{"compound": "amorphous SiO2 surface with an OH density of 4.1 nm⁻²", "system": "RuO4 adsorbed on a full inhibitor layer of trimethoxy(phenyl)silane (bound by SiPh(OMe)3 + H* → SiC8H11O2* + CH4O; 2.1 per nm²), 1.45 nm² surface unit cell, gas-phase pressure of 10 Pa", "method": "transition-state theory on rev-vdW-DF2//r2SCAN+rVV10", "remark": "not checked against measurements; one patch of a glass that a learned potential made; the slab has a lower form; with estimated vibrations", "log10 of the equilibrium fractional coverage by the intact molecule, ignoring reactions (250 °C)": -8.3}
{"compound": "bare Ru(0001) surface", "system": "HfI4 adsorbed on a full inhibitor layer of acetylacetone (enol) (bound by Hacac → C5H7O2* + ½ H2; 2.5 per nm²), less one molecule per cell,, 1.57 nm² surface unit cell, gas-phase pressure of 10 Pa", "method": "transition-state theory on optB88-vdW//r2SCAN+rVV10", "remark": "not checked against measurements; with estimated vibrations", "log10 of the equilibrium fractional coverage by the intact molecule, ignoring reactions (250 °C)": 0.0}
{"compound": "amorphous HfO2 with 6.7 OH per nm²", "system": "(cyclopentadienyl)tris(dimethylamido)hafnium adsorbed on a full inhibitor layer of methanethiol (bound by MeSH + OH* → CH3S* + H2O; 3.3 per nm²), less one molecule per cell,, 1.19 nm² cell, gas at 10 Pa", "method": "transition-state theory on optB88-vdW//r2SCAN+rVV10", "remark": "not checked against measurements; one patch of a glass that a learned potential made; with estimated vibrations", "log10 of the equilibrium fractional coverage by the intact molecule, ignoring reactions (250 °C)": -2.2}
{"compound": "bare Mo(110) surface", "system": "Mo(CO)6 adsorbed, 1.12 nm² surface unit cell, gas-phase pressure of 10 Pa", "method": "transition-state theory on optB88-vdW//r2SCAN+rVV10", "remark": "not checked against measurements; the adsorbed molecule has a nearly broken bond", "log10 of the equilibrium fractional coverage by the intact molecule, ignoring reactions (250 °C)": 0.0}
{"compound": "clean TiN (100) facet", "system": "H2O adsorbed on a full inhibitor layer of 3-hexyne (bound by hexyne → C6H9* + ½ H2; 2.8 per nm²), 1.78 nm² surface unit cell, gas-phase pressure of 10 Pa", "method": "transition-state theory on optB88-vdW//r2SCAN+rVV10", "remark": "r2SCAN+rVV10 missed its lab check on layers' densities and losses", "log10 of the equilibrium fractional coverage by the intact molecule, ignoring reactions (250 °C)": -2.9}
{"compound": "bare W(110)", "system": "isopropoxodimethylaluminium adsorbed, 1.13 nm² cell, gas at 10 Pa", "method": "transition-state theory on r2SCAN+rVV10", "log10 of the equilibrium fractional coverage by the intact molecule, ignoring reactions (250 °C)": 0.0}
{"compound": "bare TiSi2(001) in the C54 phase", "system": "tetrakis(dimethylamido)hafnium adsorbed on a full inhibitor layer of butylphosphonic acid (bound by BuPO3H2 → PC4H10O3* + H*; 3.8 per nm²), 1.57 nm² surface unit cell, gas-phase pressure of 10 Pa", "method": "transition-state theory on rev-vdW-DF2//r2SCAN+rVV10", "remark": "not checked against measurements; the slab has a lower form; with estimated vibrations", "log10 of the equilibrium fractional coverage by the intact molecule, ignoring reactions (250 °C)": -9.1}
{"compound": "amorphous Si3N4 with surface densities of 4.3 NH2 and 4.3 NH per nm²", "system": "HfCl4 adsorbed on a full inhibitor layer of CF3COOH (bound by CF3COOH + NH2* → C2O2F3* + NH3; 3.4 per nm²), less one molecule per cell,, 1.16 nm² surface unit cell, gas-phase pressure of 10 Pa", "method": "transition-state theory on optB88-vdW//r2SCAN+rVV10", "remark": "not checked against measurements; one patch of a glass that a learned potential made; the slab has a lower form; with estimated vibrations", "log10 of the equilibrium fractional coverage by the intact molecule, ignoring reactions (250 °C)": -3.8}